DFT results

- ordered Ba0.5Ca0.5 (#221), (1 1 0) facet, d_slab = 19.6 Å: WC surface energy per unit area 0.59 J/m2